low-density amorphous InGaZnO4 (4.75 g/cm³), Ga atom (bonded to 4 O; 2.91 Å from the defect) at an O vacancy holding one H (charge -1; as H on metal; the missing O was bonded to 1 In, 2 Ga and 1 Zn; nearest metals Ga at 1.9 Å, Ga at 2.2 Å, In at 2.3 Å, Ga at 2.9 Å and Zn at 3.0 Å) by DFT-r2SCAN (remark: not checked against measurements; a learned potential made the glass; metals trap two of the electrons, and in HSE06 such forms are almost never as stable as charge +1; without the cell's charged background, about 0.2 eV higher per unit of positive charge; with the core hole its sign may differ) => initial-state Ga 1s binding energy relative to the average for gallium in the defect-free film -0.44 eV, ΔE_B(Ga 1s, initial state) with respect to the same site in the defect-free cell -0.10 eV